DFT results

formula, space group, system, theory, remark, result
Si-substituted wurtzite AlN (cation-site fraction 6.25%) with compensating cation vacancies (cation-site fraction 2.08%), -, "film orientation (0001), +2% biaxial strain, Al44Si3N48 simulation cell, one quasi-random structure", r²SCAN, the same calculation in HSE06 missed its lab check, calculated E_gap (counting any defect levels) 3.15 eV
W-terminated WC-type WC(0001) / hcp Ru(0001) junction, -, "stacking from bottom to top, 13:16 coincidence cell, strain ≤ 1.5%, close-packed rows rotated by 14° from one crystal to the next", PBEsol + SOC + Landauer transport, the same calculation in r2SCAN missed its lab check on sharp joins of pure metals; an idealized interface, RA 5.08 fΩ m²; average interface reflection coefficient for electrons coming from the WC below 40.1 %; ⟨R⟩ for electrons impinging from the top Ru lead 92.3 %; Landauer–Büttiker conductance per unit area 0.1303 ×10¹⁵ S/m²
amorphous In-Ga-Zn oxide (In:Ga:Zn = 1:2:1), -, metal with the most spin at an O vacancy (charge +1), HSE06 on r²SCAN geometries, not checked against measurements; a learned potential made the glass; this method's Ga and In couplings were 30 to 70% too small in two measured radicals; the isotropic part lacks core polarization; such forms are almost never the stable ones; some sites may ionize in a larger cell, isotropic ¹¹⁵In hyperfine coupling (mean over 8 sites where that is In) 4842 MHz; ¹¹⁵In isotropic hyperfine constant A_iso (lowest of the 8 sites at which that atom is In) 1623 MHz; highest ¹¹⁵In Fermi contact hyperfine coupling over 8 sites where the metal in question is In 7539 MHz; scatter (1σ) of the isotropic ¹¹⁵In hyperfine coupling (over 8 sites where that is In) 1892 MHz
TMCS adsorbed on a bare In0.5Ga0.5As(110) surface, -, associative (non-dissociative) adsorption at 0.69 nm⁻², RPBE-D3//r²SCAN+rVV10, the same calculation in r2SCAN+rVV10 missed its lab check; the alloy is an ordered stand-in, Ead (negative values indicate attraction to the surface) -0.51 eV
molybdenum disilicide, #139, Pt_Si, LAK + defect scattering theory, "not checked against measurements; only the initial slope, as a whole at.% may add far less; may not be converged with the cell's size", orientationally averaged specific residual resistivity (dilute limit) 298 μΩ cm per at.%
MoO(OH)I2(ads) → MoO2I2(ads) + H(ads) on the Mo(321) surface, -, -, harmonic transition-state theory on r²SCAN+rVV10//rev-vdW-DF2, "the same calculation in rev-vdW-DF2 missed its lab check on barriers; the barrier may be far too high, as the path may not begin at the reactant's lowest pose", log10 of the reverse reaction rate per site in s⁻¹ at unit coverages and 300 °C -0.7
the gas-phase reaction P(iBu)3 → P(iBu)2 + iBu, -, -, a collision-limit estimate on ωB97M-V//PBE0-D3(BJ), not checked against measurements, upper limit of log10 k∞ (k∞ in s⁻¹) at 200 °C -12.1; upper limit of log10 k∞ (k∞ in s⁻¹) at 300 °C -6.2; upper limit of log10 k∞ (k∞ in s⁻¹) at 400 °C -2.1
clean (0001) surface of ruthenium, -, "O atom (bonded to C, and to Ru of the surface; one of 2 alike) of intact adsorbed CoCp(CO)2, coverage 0.99 × 10¹⁴ cm⁻²", r²SCAN+rVV10, "at best metastable, as a reacted form is lower", bonded O–C distance 1.25 Å; adsorbate–substrate bond distance d(O–Ru) 2.16 Å; Δz above the uppermost heavy atom of the adsorbate-free surface 2.1 Å
amorphous In-Ga-Zn-O (In:Ga:Zn = 10:1:1), -, "In atom (bonded to 5 O and 1 H; to 5 O without the defect; 2.13 Å from the defect) at an O vacancy holding two H (charge +2; as one H on metal and a hydroxyl; the missing O was bonded to 4 In; nearest metals In at 2.1 Å, In at 2.2 Å, In at 2.3 Å, In at 2.3 Å and In at 3.4 Å)", LAK on r²SCAN geometries, "such values missed their lab check, which had only other elements; a learned potential made the glass", C_Q(¹¹⁵In) 255 MHz
Si(OSiH3)F2-OSiH3 (SiO2 cluster model) + H3PO4 + H3O⁺ at TS1 of aqueous Si-O bond cleavage, -, "3 further explicit waters, etchant at 1 mol/L, its parts already together, associative path; at this point: Si-O forms", B3LYP-D4/C-PCM, -, distance between the central Si and the leaving O 1.616 Å; modulus of the imaginary frequency ωi 120 cm-1; bond-forming Si–O distance 2.245 Å; angle θ between the incipient bond and the bond to the leaving group (LG) 82 °
heavily tungsten-doped β-Ga2O3 (C2/m) with dopants occupying 4.17% of the gallium sites (1.6×10²¹ atoms/cm³), -, "ordered array of neutral impurities, 6 nearest-neighbor O, pure host's r2SCAN lattice, local symmetry Cs, spin-orbit coupling neglected", r²SCAN, "the same calculation in HSE06 missed its lab check; dopant states pin the Fermi level, so the carrier count is an estimate", "rigid-band optical effective mass of the undoped host along the a axis at the same electron density 0.325 m₀; conductivity effective mass along b for the undoped host with rigid bands filled to the same electron concentration 0.324 m₀; optical (conductivity) effective mass of electrons in the c* direction (undoped host, RBA, same carrier density) 0.312 m₀"
aluminum nitride, -, "(H_i + C_N) complex, +1 charge state, S = 1/2, symmetry close to Cs", HSE, -, total spin population on the Al atoms 0.09 electrons; total spin population on the C atoms 0.56 electrons; total spin population on the H atoms 0.06 electrons; total spin population on the N atoms 0.30 electrons